HfZr2NbO8 (Cm)
functional: PBEsol
calculated band gap: 0.00 eV

tetragonal AgCuIn₄ (I422, #97), +3% [001] uniaxial strain, lateral dimensions fixed
functional: r2SCAN
remark: without LO-TO splitting
top zone-centre optical mode: 158 cm⁻¹

ZrSSe, ultrathin sheet, in-plane εxx = εyy = -1.5%
functional: r2SCAN
remark: doubtful
ionization potential (IP): 6.08 eV

monoclinic In₃Ga₂AlAs₆ (Cm, #8)
functional: r2SCAN
remark: doubtful: it includes the strain energy of another functional's geometry
E_f: -0.42 eV atom⁻¹

fcc Co
functional: PBE
elastic-constant Debye temperature TD: 497.0 K
observed: Debye temperature 410 K (cubic)

Bi₂OSe₂, ultrathin sheet
functional: HSE06
calculated band gap: 1.62 eV

trigonal HfO₂ (P3₁21, #152)
functional: PBEsol
mass per unit volume: 4.816 g/cm³
observed: HfO2 (tetragonal, P42/nmc): density 10.01 g/cm³ (high-temperature phase)

monoclinic BaSb₂ (P2₁/m, #11), uniaxially strained by -2.4% along [001]
functional: PBEsol
distance from antimony to the furthest atom in its first coordination sphere: 2.951 Å
⟨ε⊥⟩: 0.703 %